With GAM, we obtain for Co incorporated on the Ni sublattice in CdNiC2O6 [No. 148] (on 1 of 7 sublattice sites) a net spin magnetisation per cell of 15 μ_B and a largest single-site spin moment (m_max) of 2.642 μ_B. With DFT-r2SCAN, we obtain for K2CuCoH6 [No. 164] a ΔHf of -0.25 eV atom⁻¹.